gaseous MoCl2Br2, name: dibromodichloromolybdenum | ωB97M-V//ωB97X-D3(BJ) | GS spin multiplicity: 3
gaseous NMe, name: methylnitrogen | ωB97M-V//ωB97X-D3(BJ) | GS spin multiplicity: 3
gaseous IrO3⁺, cation of: iridium trioxide | ωB97M-V//ωB97X-D3(BJ) | GS spin multiplicity: 1
gaseous RuF2Cl, name: chlorodifluororuthenium | ωB97M-V//ωB97X-D3(BJ) | GS spin multiplicity: 4
gaseous Hf(MeCp)(NMe2)⁻, anion of: (dimethylamido)(methylcyclopentadienyl)hafnium | ωB97M-V//ωB97X-D3(BJ) | GS spin multiplicity: 2
gaseous Ru(allyl)2⁻, anion of: bis(allyl)ruthenium | ωB97M-V//ωB97X-D3(BJ) | GS spin multiplicity: 2
gaseous RuCp(SiH3)(CO)2 | ωB97M-V//PBE0-D3(BJ) | multiplicity of the most stable spin state: 1
gaseous Cu(dmae)2, dmae: 2-dimethylaminoethoxo | ωB97M-V//PBE0-D3(BJ) | multiplicity of the most stable spin state: 2
gaseous VF3, name: vanadium trifluoride | ωB97M-V//ωB97X-D3(BJ) | GS spin multiplicity: 3
gaseous Fe(mmp)2, mmp: 1-methoxy-2-methyl-2-propoxo | ωB97M-V//PBE0-D3(BJ) | multiplicity of the most stable spin state: 5
gaseous Ni(acac)Cl, acac: acetylacetonate | ωB97M-V//ωB97X-D3(BJ) | GS spin multiplicity: 3
gaseous TiMe2⁻, anion of: dimethyltitanium | ωB97M-V//ωB97X-D3(BJ) (remark: spin-contaminated) | GS spin multiplicity: 2
gaseous Ta(NH2)3, name: triamidotantalum | ωB97M-V//ωB97X-D3(BJ) | GS spin multiplicity: 1
gaseous TiCpMe2⁻, anion of: (cyclopentadienyl)dimethyltitanium | ωB97M-V//ωB97X-D3(BJ) | GS spin multiplicity: 3
gaseous IrI2⁺, cation of: iridium diiodide | ωB97M-V//ωB97X-D3(BJ) (remark: a ground state's spin is unsure) | GS spin multiplicity: 3
gaseous [V(nPr)4]2 | ωB97M-V//PBE0-D3(BJ) (remark: spin-contaminated; a ground state's spin is unsure) | multiplicity of the most stable spin state: 1
gaseous RuF(OH), name: fluoro(hydroxo)ruthenium | ωB97M-V//ωB97X-D3(BJ) | GS spin multiplicity: 5
gaseous Ni(O2CH)⁻, anion of: (formato)nickel | ωB97M-V//ωB97X-D3(BJ) (remark: a ground state's spin is unsure) | GS spin multiplicity: 3
gaseous SiMe | ωB97M-V//PBE0-D3(BJ) | multiplicity of the most stable spin state: 2
gaseous TaEt⁺, rearranged, cation of: ethyltantalum | ωB97M-V//ωB97X-D3(BJ) | GS spin multiplicity: 4
gaseous W(CO)5(OH2) | ωB97M-V//PBE0-D3(BJ) | multiplicity of the most stable spin state: 1
gaseous MnMe(CO)2, name: dicarbonyl(methyl)manganese | ωB97M-V//ωB97X-D3(BJ) | GS spin multiplicity: 5
gaseous Mo(cod)⁻, anion of: (1,5-cyclooctadiene)molybdenum | ωB97M-V//ωB97X-D3(BJ) (remark: a ground state's spin is unsure; spin-contaminated) | GS spin multiplicity: 2
gaseous RuO3 | ωB97M-V//PBE0-D3(BJ) | multiplicity of the most stable spin state: 1